Simulation summary

Calculations on AlSnN in P3m1 with r2SCAN+rVV10 yield a net magnetic moment of 0.00 μB per atom.
Calculations on the (11-20) facet of high-temperature hexagonal BaAl2O4 with r2SCAN meta-GGA yield a surface energy of 1.58 J/m².
With HSE06 hybrid DFT, we obtain for MgBO2F in Pbca a computed least direct gap of 9.08 eV.
Calculations on FeGeS2 in C2/c with r2SCAN+rVV10 yield a net magnetic moment of 0.00 μB per atom.
Calculations on TiTa2Si2N6 in R-3m with r2SCAN meta-GGA yield a shear modulus of 102.6 GPa and a Young's modulus of 244 GPa.
Calculations on Zn3TeS2 in P31 with a fit to the RPA's screening (on r2SCAN's bands) yield an inverse range of the screening of 1.24 Å⁻¹.
With r2SCAN meta-GGA, we obtain for AlBN2 in P2_1 a net magnetic moment of 0.00 μB per atom.
With r2SCAN+rVV10, we obtain for the (001) facet of BaCrAs in P4/nmm a work function of 2.12 eV.
Calculations on RbFeSiO4 in P2_1/c with r2SCAN+U yield a largest atomic moment of 3.79 μB, a magnetisation of 0.00 T and a lead of parallel spins over the best other order of -9 meV per magnetic atom.
Calculations on HgNi3O4 in P6_3/mmc with r2SCAN+U yield a bulk modulus of 171 GPa.
Calculations on CaMgRh2O5 in Pmc2_1 with r2SCAN meta-GGA yield a net magnetic moment of 0.00 μB per atom.
With r2SCAN meta-GGA, we obtain for Fe2Ga2Ge3 in P-4m2 (remark: the magnetic order is undecided) a largest atomic moment of 2.73 μB, a magnetisation of 0.48 T, a size of the spin polarisation at Fermi level of 32 % and a lead of parallel spins over the best other order of 0.0 meV per magnetic atom.